First-principles data

## the gas-phase reaction HfF3Cl → HfF2Cl + F
PBE0-D3(BJ) results
reactant Hf-F distance to the leaving group: 1.881 angstrom
cumulative Wiberg-Mayer bond order of the leaving ligand to the remaining fragment: 0.86
relaxed bond stiffness (inverse compliance) of the bond being cleaved: 441 N/m
Bader charge of the leaving ligand in the reactant: -0.70 e
vertical bond dissociation energy, electronic energy only: 675 kJ/mol